Calculated properties

At the PBEsol on r2SCAN geometries level, Y interstitial in a-SiBCN with 8% H (Fermi level at mid-gap) (remark: not checked against measurements; the glass is a bond-switching model; the cell was lower at charge 0, which isn't counted; the guest binds to a flaw of the glass in some cells) shows a q of the most stable charge state of 1 e. According to transition-state theory on HSE06-D3(BJ)//r2SCAN+rVV10, the etch step (*N)3Si(OH) + H2O(g) → (*N)2Si(OH)2 + *NH (H2O breaking the Si-N back bond) on amorphous Si3N4 with NH2 and NH surface densities of 4.3 and 4.3 nm⁻² (at the Si that starts bonded to O at 1.65, N at 1.74, N at 1.75 and N at 1.77 Å, whose 1.77 Å bond breaks, 1.16 nm² cell) (remark: r2SCAN+rVV10 missed its lab check on barriers; a lower path may exist; its edge-sharing tetrahedra may be unusually reactive; one patch of a glass that a learned potential made; one site of one small amorphous model; the surface is metastable, as it has a lower form) has a base-10 logarithm of the reaction rate in s⁻¹ per unoccupied site, starting from the gaseous reactant at 1 Torr and 25 °C of -27.6, a base-10 logarithm of the reaction rate in s⁻¹ per unoccupied site, starting from the gaseous reactant at 1 Torr and 250 °C of -15.2, a base-10 logarithm of the reaction rate in s⁻¹ per unoccupied site, starting from the gaseous reactant at 1 Torr and 600 °C of -8.5, a log10 k (k in s⁻¹, reaction from the adsorbed state, 25 °C) of -26.3, a log10 k (k in s⁻¹, reaction from the adsorbed state, 250 °C) of -9.9 and a log10 k (k in s⁻¹, reaction from the adsorbed state, 600 °C) of -1.2. According to r2SCAN on r2SCAN+rVV10 geometries, an unsupported 6-cation-layer ZrO2 (101) slab cleaved from the tetragonal P42/nmc phase (indexed on a 3.6 × 3.6 × 5.2 Å cell, bare, doped with 1 Zn for Zr and 1 O vacancy per 45 Å² cell, dopants in the outermost cation layer) (remark: not checked against measurements; the doped film is only metastable) has a solution energy, taking up wurtzite ZnO and giving off monoclinic ZrO2 of 0.344 eV per Zn and a doping-induced change in the vacuum level difference (dopant-side surface minus opposite surface) of 0.01 eV. According to r²SCAN, substitutional Al on the Mg site paired with substitutional N on the O site in magnesium oxide (MgO) (space group Fm-3m, No. 225) (in its lowest form at each charge) (remark: the pair may not be bound; one charge would lose its carrier to a band; not checked against measurements) has an ε(2+/+) − Ev of -0.08 eV, a pressure derivative of the (+2/+1) level position above the valence-band maximum of -19 meV/GPa and a rate of change with pressure of EC − ET for the (+2/+1) level of 81 meV/GPa. According to r2SCAN with a full core hole, an O atom (of a hydroxyl; neighbours Ga at 2.06 Å (which has 6 O), Zn at 2.07 Å (4 O), Ga at 2.25 Å (5 O); H at 0.971 Å; 0.97 Å from the defect) at interstitial H (charge +1; as a hydroxyl; nearest metals Ga at 2.3 Å, Zn at 2.3 Å, Ga at 2.6 Å, Ga at 2.7 Å and Ga at 2.8 Å) in gallium zinc oxide (amorphous, 5 Ga per 1 Zn) (1 eV broadening, energy scale calibrated to ZnO's measured peak) (remark: such values missed their lab check; a learned potential made the glass; includes a lasting rearrangement of the glass) has an oxygen K-edge XAS onset (0.25 Mb cross-section threshold) of 533.55 eV, an E_centroid (O K-edge XAS, 528–548 eV) of 539.30 eV, an O K-edge XAS peak position (1st of 2 peaks) of 535.6 eV and an E_peak (O K-edge XAS, 2nd of 2 peaks) of 540.2 eV. According to r2SCAN on HSE06 geometries, substitutional vanadium on the Si site paired with a C vacancy defect in 4H-silicon carbide (4H polytype, charge +2, spin 1/2, on the hexagonal site of C and the quasi-cubic site of Si, about Cs symmetry, nucleus: Si with 4 C at 1.88 to 1.90 Å, 3.23 Å from the atom with the most spin, mean of 2 alike) has a ∫(ρ↑ − ρ↓) dV over the atom's Voronoi cell of 0.005 electrons. According to PBEsol on HSE06 geometries, Ga on Hf's site next to N on O's site in HfZrO4 (space group Pc) (polar orthorhombic phase, Hf and Zr in alternate (001) planes, charge +1, spin 1/2, on the O site with 2 Hf and 1 Zr at a mean 2.11 Å, about C1 symmetry, nucleus: Ga with 4 O at 1.86 to 2.15 Å and 1 N at 1.92 Å, part of the defect, 1.92 Å from the atom with the most spin) (remark: the isotropic part lacks core polarization) has a gallium-69 contact hyperfine constant of -154 MHz and a ⁶⁹Ga anisotropic hyperfine parameter b (A∥ = a + 2b) of 2.95 MHz. At the CCSD(T)//ωB97X-D3(BJ) level, the gas-phase ion-pair formation e⁻ + TaF4(NHMe) → TaF3(NHMe)⁺ + F⁻ + e⁻ (remark: not checked against measurements) shows a 0 K thermochemical threshold energy of 9.46 eV.